Calculated properties

- Fe2Rh3Pt2 in C2/m: HSE06 (remark: not the ground state) theoretical band gap 0.00 eV